We ran r2SCAN+rVV10 on adsorbed NH3 on an unsupported WS2 monolayer (associative (non-dissociative) adsorption at 0.72 nm⁻²) and found that its shortest non-bonded adsorbate N to surface S distance is 3.33 Å and its largest change in N-H bond length on adsorption is 0.000 Å.